Simulation summary

DFT-HSE06 predicts that Cu₂Al₂TeS₃ (C2) has a calculated energy band gap of 2.39 eV.
DFT-r2SCAN gives TiVO3 (R-3) a calculated energy band gap of 0.62 eV.